Crystal, Symmetry, System, Theory, Remark, Result
SmSnF7, P21/c, at 300 K, r²SCAN, -, κ_L 2.2 W m-1 K-1; κ_lat without phonon-isotope scattering 2.2 W m-1 K-1; lattice thermal conductivity κ_L for 100 nm grains 1.8 W m-1 K-1; lattice thermal diffusivity α_L 0.95 mm²/s; volumetric heat capacity at constant volume 2.30 MJ/(m³ K); heat-capacity-weighted anharmonic linewidth-to-frequency ratio in percent 3.1
monoclinic KSbB2O6, "Cc, No. 9", -, r²SCAN, -, hull distance 0.0 meV/atom; cohesive energy (E_coh) 5.50 eV atom⁻¹; calculated density 3.75 g/cm3; formation energy with SOC -2.210 eV atom⁻¹
scheelite lanthanum niobate, -, absolute temperature 300 K, r²SCAN, -, median MFP of heat-carrying phonons 8.6 nm; v_median of heat-carrying phonons 2.7 km/s; median lifetime of the phonons responsible for heat conduction 2.7 ps
monoclinic CoW2Cl10, "Cc, No. 9", -, r2SCAN+U+rVV10 and HSE06, -, elastic stiffness constant C11 35.9 GPa; elastic stiffness constant C12 11.7 GPa; elastic stiffness constant C13 5.7 GPa; elastic stiffness constant C22 55.8 GPa; elastic stiffness constant C23 6.6 GPa; elastic stiffness constant C33 26.0 GPa
beta-digallium triselenide, -, valence-band holes, r2SCAN+SOC, -, Seebeck coefficient at 600 K and a carrier concentration of 1e+18 cm⁻³ 630 uV/K; Seebeck coefficient at 600 K and a carrier concentration of 1e+19 cm⁻³ 433 uV/K; Seebeck coefficient at 600 K and a carrier concentration of 1e+20 cm⁻³ 246 uV/K; Seebeck coefficient at 600 K and a carrier concentration of 1e+21 cm⁻³ 96 uV/K
perovskite calcium ferrate(IV), "Pnma, No. 62", -, PBEsol, -, ħω_p (majority spin) 3.1 eV; density of states at the Fermi energy in the majority spin channel 0.12 per eV per atom; EPC constant λ (majority spin) 0.70; spin-resolved λ_tr for the majority channel 1.01; ħω_p (minority spin) 2.6 eV; Fermi-level DOS of minority-spin electrons 0.18 per eV per atom
Sc3NiC4, Immm, -, r²SCAN, -, TCR at 300 K 0.48 % per K; volume resistivity at 77 K 1.6 μΩ cm; lowest 8 nm nanowire resistivity among the three axes at 300 K 34 μΩ cm; current-weighted electron mean free path at 300 K 9.2 nm; τ_Drude (300 K) 20 fs; κ_el at 300 K from the Wiedemann–Franz relation 21 W m-1 K-1
triclinic MnInF4, "P-1, No. 2", -, r2SCAN+U, has imaginary modes, frequency of the most unstable phonon mode -67 cm-1; highest phonon frequency ω_max 492 cm-1; zone-center wavenumber ν_LO of the highest longitudinal mode 492 cm-1
hexagonal La3AgSnS7, "P63, No. 173", -, r²SCAN, -, Ag root mean square displacement (1D RMSD) at 0 K 0.046 Å; La root mean square displacement (1D RMSD) at 0 K 0.037 Å; Sn root mean square displacement (1D RMSD) at 0 K 0.038 Å; S root mean square displacement (1D RMSD) at 0 K 0.053 Å
orthorhombic Na2S·5H2O, "Cmcm, No. 63", -, r2SCAN and r2SCAN+rVV10, -, highest polar longitudinal optical phonon frequency 3582 cm-1
tetragonal LiZnPSe4, "I-4, No. 82", -, r2SCAN+rVV10, -, rms vibrational amplitude of lithium in the c direction at 298 K 0.189 Å; rms displacement of Li perpendicular to c at 298 K 0.149 Å; rms vibrational amplitude of zinc in the c direction at 298 K 0.135 Å; rms displacement of Zn perpendicular to c at 298 K 0.128 Å; rms vibrational amplitude of phosphorus in the c direction at 298 K 0.107 Å; rms displacement of P perpendicular to c at 298 K 0.108 Å
monoclinic MoTe2O7, "P21/c, No. 14", -, r²SCAN, -, highest phonon frequency ω_max 988 cm-1; zone-center wavenumber ν_LO of the highest longitudinal mode 949 cm-1; phonon band center 368 cm-1; Debye temp. (from avg. phonon frequency) 706 K; maximum phonon gap width Δω_max 47 cm-1; vibrational zero-point energy 68.4 meV/atom